Simulation summary

formula  case  theory  remark  stretched W-F bond length in the TS geometry (bond breaking) [Å]  transition-state imaginary-mode wavenumber with immobile slab atoms, sign dropped [cm-1]  net adsorbate charge at the transition state from Bader analysis [e]  ZPE correction to the forward barrier [eV]
F loss from WOF₄* to give WOF₃* and F* on the Si-terminated (112) facet of tetragonal-phase WSi₂ already carrying 12.1 O adatoms per nm²  1.24 nm² cell  rev-vdW-DF2  the barrier may be too high, as the path starts above the reactants' lowest state; the surface itself rearranges; the layer rearranges into a higher form than its reference, and a lower one may exist; may include a further rebuilding of the surface; DFT didn't follow the whole path; an earlier saddle may be higher  2.44  53  -1.80  -0.03